At the r2SCAN+rVV10 level, the tantalum (111)/RbTmS$_2$ (0001) interface, fit 2 shows a minimum distance across the interface d$_{min}$ of 3.78 angstrom and an interfacial dipole energy of 2.17 eV.
According to r2SCAN+rVV10, the strontium (10-11)/silicon diselenide (010) interface has a minimum distance across the interface d$_{min}$ of 2.90 angstrom and an interfacial dipole energy of -1.55 eV.
At the r2SCAN+rVV10 level, the molybdenum disilicide (001)/lithium oxide (111) interface, fit 2 shows a minimum distance across the interface d$_{min}$ of 1.69 angstrom and an interfacial dipole energy of 1.87 eV.
At the r2SCAN+rVV10 level, the Y$_3$Ge$_5$ (011)/cubic carbon (100) interface shows a minimum distance across the interface d$_{min}$ of 1.97 angstrom and an interfacial dipole energy of -1.90 eV.